DFT results

Li2Ta3Nb3O16 (C2); r2SCAN; mean clamped-ion dielectric constant: 4.967; polarization-averaged long-wavelength refractive index: 2.229
orthorhombic CaTlAlS4 (Cmcm), lattice parameters set to CaInAlS4 values; PBEsol; calculated band gap: 0.8 eV
tetragonal ScTaAg8 (P4/m); WC; near-Fermi-level density of states (DOS, window half-width ≈ 0.2 eV): 0.344 states/eV per atom
monoclinic TaNb2Se6H3 (Cm); r²SCAN+D3(BJ); volume per atom: 17 Å3/atom
hexagonal CsY2TlTe4 (P-6m2); B3PW91; calculated minimum direct band gap: 3.037 eV
monoclinic AgZnInSe3 (Cm); GW (G0W0@r²SCAN); calculated band gap: 0.9 eV
cubic Mn4Pt4BiSb3 (P-43m); PBEsol; volume per atom: 20 Å3/atom
tetragonal PbSnSe2 (P4/mmm); SevenNet-l3i5 (machine-learned potential); volume per atom: 29 Å3/atom
orthorhombic TiCoIrAl (Pmmm); PBEsol+DMFT; largest screened d-shell local moment in the paramagnetic phase: 0.550 μB; largest instantaneous d-shell magnetic moment: 1.563 μB; quasiparticle mass enhancement factor m*/mb: 1.806
monoclinic Ca4TaSbN6 (C2); LDA (remark: doubtful: it includes the strain energy of another functional's geometry); excess enthalpy over a mechanical mixture of C2/c Ca2TaN3 and C2/c Ca2SbN3: 35.82 meV/atom
trigonal Rh3MgIn2 (P-3m1); MS1; near-Fermi-level density of states (DOS, window half-width ≈ 0.4 eV): 0.253 states/eV per atom; excess enthalpy over a mechanical mixture of Pm-3m RhIn and Pm-3m RhMg: -112.5 meV/atom
rhombohedral BaSnS3 (R-3c); HSE06; lattice constant a: 7.236 Å; cell length c: 16.62 Å; theoretical density: 4.657 g/cm^3; mean nearest-neighbour distance: 2.667 Å; vs measured: BaSnS3 (monoclinic): density = 4.14 g/cm³ (experimental)
YBiS3 (P21/m); HSE06; calculated band gap: 1.6 eV
MgYAu2Cd2 (P-3m1), +1% biaxial strain in the (0001) plane; PET-MAD-S 1.6 (machine-learned potential) (remark: without LO-TO splitting); maximum zone-center phonon frequency (no LO-TO splitting): 232 cm⁻¹
trigonal KTlO2 (P-3m1); PBEsol; E_f: -1.1 eV atom⁻¹
tetragonal TiCu2Ag (P4mm); r2SCAN; volume per atom: 14 Å3/atom